* Ga4PN3 (R3m): EV93 calculated band-gap energy 0.00 eV
* AlMoTi (P6_3/mmc), fixed TiNbAl cell: WC near-Fermi-level density of states (DOS, window half-width ≈ 0.2 eV) 0.617 states/eV per atom
* Zn3MgSe2Te2 (Pm): DFT (r2SCAN) formation enthalpy -0.83 eV per atom
* SnCu2GeP4 (I-4): MACE-MPA-0 (machine-learned potential) cell volume per atom 20.5 A^3/atom
* α-Mg2C3: hybrid DFT (HSE06) cell volume per atom 12.5 A^3/atom
* TiZr2HfO8 (Pm): rev-vdW-DF2 cell volume per atom 20.1 A^3/atom
* MgHgSi2P4 (I-4): DFT-PBEsol long-wavelength index of refraction (isotropic average) 3.347
* CaSrBaF6 (Imm2): r²SCAN+rVV10 (remark: doubtful: it includes the strain energy of another functional's geometry) formation enthalpy -4.25 eV per atom